| Crystal | Space group | Case | measured | Theory | Remark | Result |
|---|---|---|---|---|---|---|
| AlLuO3 | P3m1 | - | AlLuO3 (perovskite, Pnma): density 8.34 g/cm³ (single crystal) | PBEsol | - | lattice constant a 3.240 angstrom; crystallographic density D<sub>x</sub> 7.277 g/cm3; mean nearest-neighbour distance 1.932 angstrom |
| monoclinic aluminum niobium oxide (AlNbO<sub>4</sub>) | P2<sub>1</sub>, no. 4 | - | - | PBEsol | - | calculated minimum vertical band gap 2.721 eV |
| hexagonal aluminum niobium nitride (Al<sub>3</sub>Nb<sub>3</sub>N<sub>8</sub>) | P-6, no. 174 | - | - | PBEsol | - | orientationally averaged effective hole mass (harmonic average) 1.309 m_0 |
| rhombohedral MoSTe | R3m, no. 160 | +1.2% biaxial strain in the (0001) plane | - | PET-OMat-S+D3(BJ) (machine-learned potential) | without LO-TO splitting | ω<sub>max</sub>(Γ) 423 cm-1 |